DFT results

[HSE06 on r²SCAN geometries] an extra Ru atom in amorphous MgSiO3, charge +4, Fermi level at mid-gap, mean over cells' lowest sites (remark: not checked against measurements; a learned potential made the glass): solution energy (against a free Ru atom) = 0.84 eV
[r²SCAN+rVV10 on rev-vdW-DF2 geometries] pristine (001) facet of monoclinic-phase HfO2, ordered monolayer of the carboxylic acid C7H6O2 (R-COOH → RCOO* + H*, R = phenyl, H* on a surface anion), Γ = 3.79 molecules nm⁻², 2/cell (remark: not checked against measurements; includes a rearrangement of the surface): reaction energy per molecule (from the uncoated surface and the gas, negative if favourable) = -3.03 eV
[LC-ωPBE-D3(BJ)/SMD//B3LYP-D4] reaction of HF with GeH2(OH)–SiH3 (model compound for SiGe) that cleaves the Ge–Si linkage in aqueous solution, 1 M etchant, 3 more waters treated explicitly, associative channel, distinct from the lowest-lying path found (remark: this method missed its lab check; ωB97M-V's barriers for Ge and SiGe are far above those from measured etch rates): Gibbs energy barrier at 25 °C (largest rise from the reactants or any minimum reached first) = 165.9 kJ/mol
[HISS] interstitial O in amorphous In-Ga oxide (In:Ga = 3:1), at a site where it rests at charge 0 as a peroxide ion, with O bonded to In at 2.09 Å, In at 2.23 Å, and O bonded to In at 2.20 Å, In at 2.22 Å (remark: a learned potential made the glass; not checked against measurements, and a related check on crystals missed; a single hole may be bound too weakly; one site in one model): effective correlation energy U = -0.84 eV
[transition-state theory on r²SCAN+rVV10] a-SiO2 with a surface OH coverage of 4.1 per nm², reaction [C2H3O2]* + Ru(cymene)(chd) → [C2H3O2]Ru(cymene)* + chd (Ru(cymene)(chd) = (1,3-cyclohexadiene)(p-cymene)ruthenium) at a full inhibitor layer of acetic acid (bound by AcOH + OH* → C2H3O2* + H2O; 3.4 per nm²), less one molecule per cell,, surface cell area 1.45 nm², p = 10 Pa (remark: not checked against measurements; from a constrained structure, not a true saddle; one patch of a glass that a learned potential made; the slab has a lower form; the true top may be higher; with estimated vibrations): log10 of the prefactor of the reaction from the adsorbed state in s⁻¹ (250 °C) = 12.5, log10 of the rate constant of the reaction from the adsorbed state in s⁻¹ (250 °C) = -17.4
[transition-state theory on r²SCAN+rVV10] Cu2O(100) with 5.6 bridging OH/nm² (model of native copper oxide), reaction HfCl4 → HfCl3* + Cl* at a full inhibitor layer of aniline (bound by aniline + OH* → C6H6N* + H2O; 4.2 per nm²), less one molecule per cell,, surface cell area 1.43 nm², p = 10 Pa (remark: not checked against measurements; a lower path may exist; from a constrained structure, not a true saddle; the product can fall back, so it assumes a further step that takes 1 s; the top may be a constrained point on the way into the layer; with estimated vibrations): log10 of the net rate per site in s⁻¹, ignoring competing reactions (150 °C) = 3.7, log10 of the net rate per site in s⁻¹, ignoring competing reactions (250 °C) = 3.3, log10 of the net rate per site in s⁻¹, ignoring competing reactions (350 °C) = 1.2
[scalar-relativistic LDA] an isolated pair of neutral Pd and Sn atoms, lowest electronic state found, spin-unrestricted (remark: unlike r2SCAN's): net number of unpaired spins (0.45 Å apart) = 0.00, net number of unpaired spins (0.6 Å apart) = 2, net number of unpaired spins (1.5 Å apart) = 0.00
[RPBE//r²SCAN+rVV10] clean (-111) facet of m-ZrO2, reaction Zr* + iPrOH(g) → Zr(OiPr)* + H* (on O) at a top Zr atom (originally bonded to 6 O), 1.33 nm² surface cell (remark: not checked against measurements): reaction energy of the ligand's uptake = -0.41 eV
[ωB97M(2)//PBE0-D3(BJ)] the gas-phase reaction Hf(CH2tBu)Cl3 → HfCl3 + CH2tBu (remark: not checked against measurements): bond dissociation enthalpy at 298 K = 316.1 kJ/mol
[r²SCAN with semicore states] a-In–Ga–Zn–O with cation ratio In:Ga:Zn = 1:3:6, Zn atom (bonded to 4 O at 1.90 to 2.14 Å), defect-free, melt-quenched sample 4 (remark: such values missed their lab check; a learned potential made the glass): quadrupole coupling C_Q of ⁶⁷Zn = 28.0 MHz
[RPBE on rescaled PBEsol geometries] Cu (Fm-3m), kink in the step along [011] on the (100) surface, unreconstructed, from the vicinal (29 -5 3) surface with kinks 10.1 Å apart and terraces 9.1 Å wide (remark: the same calculation in r2SCAN+rVV10 missed its lab check; not converged with the slab's thickness or the k-mesh): kink formation energy = 103 meV, mean distance between thermal kinks (estimated at 25 °C for independent kinks) = 7.3 nm, mean distance between thermal kinks (estimated at 200 °C for independent kinks) = 1.8 nm, mean distance between thermal kinks (estimated at 400 °C for independent kinks) = 1.0 nm
[transition-state theory on HSE06-D3(BJ)//r²SCAN+rVV10] amorphous Si2N2O substrate exposing 1.7 NH2, 3.4 OH and 3.4 NH sites per square nanometer, reaction N-H* + SiHCl3 → N-SiHCl2* + HCl, surface cell area 1.18 nm², p = 10 Pa (remark: r2SCAN+rVV10 missed its lab check on sticking probabilities; includes a surface proton's move; its edge-sharing tetrahedra may be unusually reactive; one patch of a glass that a learned potential made; the slab has a lower form; with estimated vibrations): log10 of the rate constant of the reaction from the adsorbed state in s⁻¹ (250 °C) = 8.0